1. SiC (P63mc, #186), substitutional Sn on the Si site at the (3,1) single Shockley stacking fault on the (0001) plane, 4H polytype, Zhdanov numbers counted towards the Si face, charge 0: r2SCAN (VASP) V_rel (far from the fault) 9.7 Å^3
2. InGaZnO4 (P2/m, #10), (Sn(In)–V(Ga)) defect complex, with its cations ordered, in its lowest form at each charge: HSE06 (remark: not checked against measurements) relaxation volume for q = -1, E_F at the VBM 3.7 Å^3, trace of the relaxation volume tensor for q = -1, E_F at the CBM 0.0 Å^3
3. quartz (SiO2) (P3221, #154), Ge(Si) center, in its lowest form at each charge: HSE06 (remark: not checked against measurements) relaxation volume of the defect with charge 0 1.8 Å^3, formation energy sensitivity to equibiaxial tensile strain in the (001) plane for the defect with charge 0, ∂E_form/∂ε -6 meV/%, strain derivative of the defect formation energy for uniaxial stress along [100] (tensile strain positive), charge state 0, minimum over defect orientations -5 meV/%, maximum ∂E_form/∂ε over orientations, uniaxial tension along [100] with lateral relaxation, charge state 0 3 meV/%
4. β-Ga2O3, Mn(Ga) center, in its lowest form at each charge: r2SCAN (remark: not checked against measurements) relaxation volume of the defect with charge 0 1.3 Å^3